Computed values

compound & symmetry & method & remark & result & experimental value \\
\hline
Mn2SiTe4 & Pccm & r²SCANh & - & calculated smallest direct band-gap energy E$_g$,dir 2.24 eV; calculated E$_{gap}$ with SO coupling 1.77 eV; crystal density 4.47 g/cm^3; signed distance to the hull of all other phases (positive above) 20 meV per atom & - \\
Cu$_2$LaSrO$_4$ & Pmma, orthorhombic & HSE06 hybrid DFT & - & calculated smallest direct band-gap energy E$_g$,dir 2.80 eV; crystal density 5.76 g/cm^3; signed distance to the hull of all other phases (positive above) 73 meV per atom & - \\
HfTh$_3$O$_8$ & Pm$\bar{3}$m, cubic & r2SCAN meta-GGA & - & calculated smallest direct band-gap energy E$_g$,dir 4.15 eV & - \\
potassium manganate (K$_2$MnO$_4$) & Pnma, orthorhombic & r²SCANh & - & calculated smallest direct band-gap energy E$_g$,dir 1.16 eV; crystal density 2.88 g/cm^3; signed distance to the hull of all other phases (positive above) -7 meV per atom & density = 2.8 g/cm³ (296 K) \\
SnBaCs$_2$Te$_4$ & I$\bar{4}$2m, tetragonal & HSE06 hybrid DFT & - & calculated smallest direct band-gap energy E$_g$,dir 2.05 eV & - \\
Mn$_2$GeTe$_4$ & P$\bar{4}$m2, tetragonal & HSE06 hybrid DFT & - & calculated smallest direct band-gap energy E$_g$,dir 0.78 eV & - \\
VScCoS$_4$ & Cm, monoclinic & r²SCAN+rVV10 & - & calculated smallest direct band-gap energy E$_g$,dir 0.35 eV & - \\
Co$_2$NBr & C2, monoclinic & HSE06 hybrid DFT & - & calculated smallest direct band-gap energy E$_g$,dir 1.88 eV & - \\
FeCuYO$_4$ & P2/m, monoclinic & r²SCAN+U & - & calculated smallest direct band-gap energy E$_g$,dir 1.85 eV & - \\
ordered PrB$_2$O$_4$I$_{0.5}$Cl$_{0.5}$ & P1, triclinic & HSE06 hybrid DFT & 4f levels left out & calculated smallest direct band-gap energy E$_g$,dir 4.01 eV & - \\
CdTeS$_3$ & P2$_1$/c, monoclinic & HSE06 hybrid DFT & - & calculated smallest direct band-gap energy E$_g$,dir 2.76 eV; calculated E$_{gap}$ with SO coupling 2.64 eV & - \\
SrFeSi2O6 & P-1 & r²SCAN+U & - & calculated smallest direct band-gap energy E$_g$,dir 2.90 eV & - \\